Calculations on HfNbV2O8 [C2/m] with PBE yield a heat of formation of -2.70 eV per atom.
Calculations on defect chalcopyrite mercury thiogallate with PW91 (remark: doubtful: it includes the strain energy of another functional's geometry) yield a heat of formation of -0.66 eV per atom.
With PBE+U, we obtain for TmMn3Fe4O12 [Immm] a heat of formation of -2.07 eV per atom.
With PBE+D3(BJ), we obtain for PdPbBi [I4mm] a heat of formation of -0.22 eV per atom.
With SevenNet-0 (machine-learned potential), we obtain for GeGa2Se2Te2 [I-4m2] a heat of formation of -0.14 eV per atom.
Calculations on Ti3Hf2C2N3 [Imm2] with r2SCAN yield a heat of formation of -1.63 eV per atom.
Calculations on ZrTiS4 [R-3m] with LAK (remark: doubtful: it includes the strain energy of another functional's geometry) yield a heat of formation of -1.23 eV per atom.
With PBE, we obtain for Hf2SnGeO8 [Immm] (remark: doubtful: it includes the strain energy of another functional's geometry) a heat of formation of -2.48 eV per atom.